Task: estimate the HSE12s result for monoclinic Ca2Au3Sn2 in C2/m.
Answer: N(E) within ~0.4 eV of EF 0.269 states/eV per atom

Task: estimate the DFT-r2SCAN result for a neutral Co-site vacancy (next to 12 Co) in rhombohedral FeCo3 in R-3m (36-atom supercell).
Answer: N(E) within ~0.4 eV of EF 0.781 states/eV per atom, spin polarisation in the vicinity of the Fermi level -65.19 %, total spin magnetic moment of the cell 72.62 Bohr magnetons and highest spin moment of any atom 2.865 Bohr magnetons

Task: estimate the HSE03 result for hexagonal Pt2BiSb in P-6m2.
Answer: N(E) within ~0.4 eV of EF 0.446 states/eV per atom

Q: What does r²SCAN+D3(BJ) give for orthorhombic Ta2Ti3Nb4 in Fmmm?
A: The N(E) within ~0.4 eV of EF is 1.500 states/eV per atom.